## InZnBa$_{2}$ (P4/mmm)
r2SCAN results
Ba 5p electron count per atom (filled states): 6.0
occupied Ba 5p band center relative to the Fermi level: -14.11 eV
Zn 3d electron count per atom (filled states): 10
occupied Zn 3d band center relative to the Fermi level: -7.25 eV
In 5s electron count per atom (filled states): 1.7
occupied In 5s band center relative to the Fermi level: -5.00 eV